Compound & System & Functional & Remark & Result \\
\hline
a free-standing (100) film of 6 cation layers cut from polar orthorhombic (Pca21) HfO2 & polar axis c, with 1 × (O replaced by NH) on each face per 25 Å² cell & r²SCAN+rVV10 & not checked against measurements; sensitive to the arrangement of H & magnitude of the difference between its faces' vacuum levels 0.00 eV; change in ionisation energy from the bare film (from the bulk band edge, mean of both faces) -1.11 eV \\
free-standing (101) slab of tetragonal (P42/nmc) ZrO$_2$ with 5 cation layers & hkl in the 3.6 × 3.6 × 5.2 Å cell setting, 1 HCl/45 Å² adsorbed on each face & r²SCAN on r²SCAN+rVV10 geometries & not checked against measurements; sensitive to the arrangement of H & magnitude of the difference between its faces' vacuum levels 0.01 eV \\
10-cation-layer free-standing (110) slab of NaCl-type MgO (Fm-3m) & 2×2 lateral supercell (A = 50 Å²), top and bottom surfaces each carrying 5 HF & r²SCAN on r²SCAN+rVV10 geometries & not checked against measurements; some molecules are loosely bound and turn easily; sensitive to the arrangement of H & magnitude of the difference between its faces' vacuum levels 0.02 eV \\
a free-standing (0001) film of 4 cation layers cut from hexagonal (P-3m1) La2O3 & indexed on a 3.9 × 3.9 × 6.1 Å cell, 2×2 cell, with 5 H2O taken up on each face per 53 Å² cell & r²SCAN on r²SCAN+rVV10 geometries & not checked against measurements; the film left that phase as it relaxed, and what it became depends on the search; the phase may yet survive in DFT; sensitive to the arrangement of H & magnitude of the difference between its faces' vacuum levels 0.01 eV \\
I41/amd TiO$_2$ (anatase) as a freestanding (112) slab 6 cation layers thick & NH$_3$ uptake: 1 per 29 Å² per face & LDA on r²SCAN+rVV10 geometries & not checked against measurements; sensitive to the arrangement of H & magnitude of the difference between its faces' vacuum levels 0.01 eV \\
a free-standing (010) film of 10 cation layers cut from β (C2/m) Ga2O3 & indexed on a 12.2 × 3.0 × 5.8 Å cell, with 2 H2O taken up on each face per 69 Å² cell & LDA on r²SCAN+rVV10 geometries & not checked against measurements; sensitive to the arrangement of H & magnitude of the difference between its faces' vacuum levels 0.00 eV \\
free-standing (112) slab of tetragonal (P42/nmc) Hf$_{0.5}$Zr$_{0.5}$O$_2$ with 8 cation layers & indexed with a = 3.6 Å, b = 3.6 Å, c = 5.2 Å, alternating Hf/Zr layers, coverage of 2 H$_2$O per 37 Å² surface cell on each side & r²SCAN on r²SCAN+rVV10 geometries & not checked against measurements; it may have no barrier to the lower form; sensitive to the arrangement of H; only metastable & magnitude of the difference between its faces' vacuum levels 0.00 eV \\
free-standing rutile (P42/mnm) SnO$_2$(101) slab with 6 cation layers & HF uptake: 1 per 27 Å² per face & PBEsol on r²SCAN+rVV10 geometries & not checked against measurements; sensitive to the arrangement of H & magnitude of the difference between its faces' vacuum levels 0.00 eV \\
a free-standing (10-10) film of 6 cation layers cut from wurtzite (P63mc) GaN & 2×1 cell, with 2 NH3 taken up on each face per 33 Å² cell & LDA on r²SCAN+rVV10 geometries & not checked against measurements; sensitive to the arrangement of H & magnitude of the difference between its faces' vacuum levels 0.00 eV \\
freestanding (10$\bar{1}$0)-oriented film of wurtzite ZnO (P63mc, 6 cation layers thick) & 2×1 lateral supercell (A = 34 Å²), top and bottom surfaces each carrying 1 H$_2$O & LDA on r²SCAN+rVV10 geometries & not checked against measurements; sensitive to the arrangement of H & magnitude of the difference between its faces' vacuum levels 0.01 eV \\
a free-standing (11-20) film of 6 cation layers cut from α (corundum, R-3c) Al2O3 & indexed on a 4.8 × 4.8 × 13.0 Å cell, with 4 H2O taken up on each face per 36 Å² cell & LDA on r²SCAN+rVV10 geometries & not checked against measurements; some molecules are loosely bound and turn easily; sensitive to the arrangement of H & magnitude of the difference between its faces' vacuum levels 0.55 eV \\